An O atom (neighbours Ga at 1.90 Å (which has 5 O), In at 2.01 Å (4 O), In at 2.03 Å (5 O); 2.67 Å from the defect) at an O vacancy (charge 0; the missing O was bonded to 4 In; nearest metals In at 1.9 Å, In at 2.3 Å, In at 2.6 Å, In at 2.6 Å and In at 2.8 Å) in amorphous multicomponent oxide with In, Ga and Zn cations in a mole ratio of 3:1:1 (1 eV line broadening, absolute energy scale set by the measured peak of ZnO) was studied in r2SCAN with half a core hole (remark: not checked against measurements; a learned potential made the glass; it may ionize in a larger cell), where its peak cross-section of the O K-edge absorption (1st of 4 peaks) equals 0.65 Mb, its peak cross-section of the O K-edge absorption (2nd of 4 peaks) equals 0.75 Mb, its peak cross-section of the O K-edge absorption (3rd of 4 peaks) equals 1.06 Mb and its peak cross-section of the O K-edge absorption (4th of 4 peaks) equals 0.45 Mb.
Within r2SCAN+rVV10, a Ti$_{i}$ center in cristobalite-like GeSe$_2$ in I-42d is found to have a distance from the Ti atom to its nearest neighbour, Se (charge +3) of 2.55 Å, a distance from the Ti atom to its nearest neighbour, Se (charge +2) of 2.55 Å, a distance from the Ti atom to its nearest neighbour, Se (charge 0) of 2.55 Å, a distance from the Ti atom to its nearest neighbour, Se (charge -1) of 2.47 Å, a distance from the Ti atom to its nearest neighbour, Se (charge -2) of 2.41 Å and a distance from the Ti atom to its nearest neighbour, Se (charge -3) of 2.43 Å.
Within ωB97X-D3(BJ), the gas-phase TS connecting RuOF4 + (CH3)2NNH2 with RuO(CH3N(CH3)NH)F3 + HF by protolysis (on the singlet potential energy surface) is found to have a Ru-F distance (breaking bond) of 2.18 Å, a Ru-F Mayer bond order (breaking bond) of 0.43, a H-N distance (breaking bond) of 1.23 Å, a H-N Mayer bond order (breaking bond) of 0.50, a Ru-N distance (forming bond) of 2.08 Å and a Ru-N Mayer bond order (forming bond) of 0.87.
Within CCSD(T) with measured sublimation enthalpies and rev-vdW-DF2's formation energy of the solid, the reaction 5 TiCl4(g) + 3 SiCl4(g) + 16 H2(g) → Ti5Si3(s) + 32 HCl(g) is found to have a reaction enthalpy at 298 K of 23.40 eV.
an antipolar Pbca Hf$_{0.5}$Zr$_{0.5}$O$_2$ (010) slab in vacuum (6 cation layers) (hkl relative to a 10.0 Å × 5.2 Å × 5.1 Å cell, alternating Hf and Zr cation planes, unpassivated) was studied in one-shot HSE06 on r2SCAN+rVV10 orbitals and geometries (remark: not checked against measurements; it may have no barrier to the lower form; only metastable), where its surface energy (mean of both faces) equals 1.66 J/m2 and its energy relative to the bulk monoclinic (P21/c) phase equals 492.8 meV per cation.
Within RPBE, Cu substituting for W at the coincidence interface of tetragonal WSi2(110) with N-terminated TiN(111) (one solute atom per 0.71 nm², matched at 4:9 surface cells, rotated by 0.2°, TiN strained by 1.2% and 0.4%) (remark: the same calculation in r2SCAN missed its lab check; an idealized interface, with no sites tried inside the TiN; the fracture surfaces are metastable) is found to have a Rice-Wang change in the work of separation per solute atom (negative if embrittling) (solute on the TiN fracture surface) of -1.15 eV.
The band of the antisymmetric Hf-O stretch of O bonded to three Hf and Mo (mixed with the antisymmetric Mo-F stretch of F bonded to Hf and Mo; the lower in wavenumber of 2 such; one mode per cell) at the reacting site after the step O-H* + MoF6 → O-MoF5* + HF on hydroxylated (-111) surface of monoclinic HfO$_2$ with 2.3 terminal OH/nm² and 2.3 bridging OH/nm² (supercell cross-section 1.3 nm²) was studied in r2SCAN+rVV10 (remark: other bonds also changed, which the equation doesn't show; the product may have lower forms), where its mean length of the stretching bonds equals 2.487 Å and its Cartesian force constant between the bond's two atoms (along the bond) equals 0.1 eV/Å².
Within optB88-vdW//rev-vdW-DF2, the SiH$_3$SiH* fragmentation step giving SiH$_3$* + SiH* on a CoSi$_2$(110) slab with an Co/Si mixed termination (remark: not checked against measurements) is found to have a reaction energy (each species adsorbed separately) of -0.13 eV.